Relaxed structures from a DFT study of the gas-phase ligand exchange ReCl5 + SiH2Cl2 → ReHCl4 + SiHCl3

They can include metastable forms and fragments. Learned potentials proposed many of the starting structures.

The products' complex (7 Cl, 2 H, 1 Re and 1 Si atoms, triplet), relaxed in ωB97X-D3(BJ):
11
pbc="F F F"
Re 0.906 -0.769 -1.25
Cl 1.112 -2.1 -2.975
Cl 1.3 -1.769 0.734
Cl -1.358 -1.198 -1.074
Cl 2.995 0.1 -1.533
Cl 0.612 1.276 0.52
Cl -0.847 1.806 3.372
Si -1.123 0.869 1.601
H 0.332 0.653 -1.812
H -1.253 -0.572 1.787
Cl -2.674 1.704 0.629

The reactants' complex (7 Cl, 2 H, 1 Re and 1 Si atoms, triplet), relaxed in ωB97X-D3(BJ):
11
pbc="F F F"
Re 1.568 1.371 0.238
Cl 1.955 2.917 1.88
Cl 1.872 -0.254 1.688
Cl 3.266 2.155 -0.916
Cl 1.188 -0.191 -1.41
Cl -0.438 2.198 -0.084
Cl -3.228 -2.712 0.639
Si -1.731 -1.645 -0.256
H -0.813 -2.597 -0.9
H -1.093 -0.823 0.786
Cl -2.547 -0.418 -1.665
